SrCu2O2 in I4_1/amd, no. 141; DD-RSH-CAM with spin-orbit coupling; calculated lowest direct band-to-band transition energy minus band gap in DD-RSH-CAM 0.11 eV